Computed values

1. Cs2Se5 (space group P212121): r²SCAN+rVV10 net magnetic moment 0.00 μB per atom
2. orthorhombic Sc4GeS2 (space group #62): r2SCAN mean ε2 of the transitions between bands from 800 to 2500 nm 30.6, mean absorption of a small sphere in water from 700 to 1350 nm 8.4 μm² per μm³, mean absorption of a small sphere in water from 400 to 700 nm 20.1 μm² per μm³
3. rhombohedral Sr2Zr7O16 (space group #148): HSE06 lattice thermal conductivity in its best direction at 300 K by the Boltzmann equation in HSE06 6.39 W/(m K)
4. 1T-stannic sulfide: TASK calculated excess of the least direct gap over the band gap in TASK 0.48 eV
5. zinc-blende CdS (space group F-43m), (110) surface: r2SCAN ionization potential 6.26 eV [lab value: CdS (phase not stated): ionisation energy 6.7 eV (single crystal, (110) face, 1x1 surface)]
6. hexagonal ScGaO3 (space group #194): r2SCAN bulk modulus 204 GPa
7. monoclinic Ge3AsP2 (space group #12): r²SCAN+D4 bulk modulus 32 GPa
8. monoclinic Ba3Si2As4 (space group #15): HSE06 least vertical distance from the electrons' band to the next, near its edge, in HSE06, up to 5 eV 0.13 eV
9. tetragonal lithium aluminum diselenide (space group #122): r2SCAN lattice thermal conductivity along a at 300 K by the Boltzmann equation in r2SCAN 11.15 W/(m K), lattice thermal conductivity along b at 300 K by the Boltzmann equation in r2SCAN 11.15 W/(m K), lattice thermal conductivity along c at 300 K by the Boltzmann equation in r2SCAN 14.95 W/(m K), free path beyond which half of the heat is carried at 300 K by the Boltzmann equation in r2SCAN 130.7 nm, mean lattice thermal conductivity with one isotope of each element at 300 K by the Boltzmann equation in r2SCAN 13.16 W/(m K), share of the heat-carrying phonons' scattering that is by four-phonon collisions at 300 K by the Boltzmann equation in r2SCAN 11.7 %
10. orthorhombic ReP3 (space group #62): r²SCAN, without spin-orbit coupling, over all directions mean electron effective mass 0.58 electron masses
11. tetragonal LaCuAl6 (space group #123), (112) facet: r2SCAN surface energy 1.04 J/m²
12. trigonal Au2ZnAl2 (space group #164), (0001) facet: r2SCAN work function 4.26 eV